First-principles data

Crystal, Symmetry, Case, Method, Remark, Result
CsCl-type RhIn, Pm3̄m, "(110) biaxial strain, ε = +1.6%", DFT (LDA), -, average DOS within approximately ±0.2 eV of the Fermi level 0.567 states/eV per atom; mean Fermi speed 4.199 10⁵ m/s; E_strained − E_unstrained 5.368 meV atom⁻¹; direction-averaged in-plane stress σip (positive for tension) 3.414 GPa
Cs₃Rb₂CuSb₂, R3̄m, +4.5% [0001]/[112̄0] shear strain, DFT-PBEsol, -, total (electronic + ionic) dielectric constant 14.9
Zr₃WSi₂, Fmm2, -, PET-OMAD-S (machine-learned potential), -, G_VRH 86.14 GPa; modulus of elasticity (Hill average) 215.8 GPa; VRH Poisson's ratio 0.253; longitudinal wave speed cL in a polycrystal 5.646 km s⁻¹; transverse acoustic velocity vT in polycrystalline form 3.248 km s⁻¹; Debye temperature (elastic) 414.3 K
Ca₂CrMoO₈, I4̄m2, -, DFT-PBEsol, -, volume per atom 14.2 Å3/atom
Rb₂SF₄Cl₂, I4/mmm, with the lattice vectors of Cs₂SF₄Cl₂, DFT-PBEsol, -, calculated bandgap energy 2.34 eV
Li₄Mg₃ZnAs₄, P4̄3m, -, PBEsol+D3(BJ), doubtful: it includes the strain energy of another functional's geometry, formation energy referenced to the F4̄3m phases of LiMgAs and LiZnAs 13.35 meV atom⁻¹
PbO2, I41/amd, -1.5% biaxial strain in the (100) plane, PET-MAD-S 1.6 (machine-learned potential), -, minimum optical phonon frequency ω_min at the Γ point (imaginary modes negative) 91.29 cm⁻¹
Ag₂CuTaTe₄, P4̄2m, -, rev-vdW-DF2, -, formation energy per atom -0.23 eV atom⁻¹